Within PET-MAD-S 1.6 (machine-learned potential), FrLiHgTe$_2$ (I$\bar{4}$m2) is found to have a cell volume per atom of 35.2 A^3/atom.